| formula | symmetry | system | functional | result |
|---|---|---|---|---|
| PbCdTe2 | - | neutral Pb vacancy in a sheet, 36-atom cell, from the pure elements | DFT (PBE) | E_form 0.46 eV |
| (010)-oriented In2GaPAs2 surface | Cm | 4.2-Å-thick slab | DFT (PBEsol) | surface formation energy 0.51 J/m2 |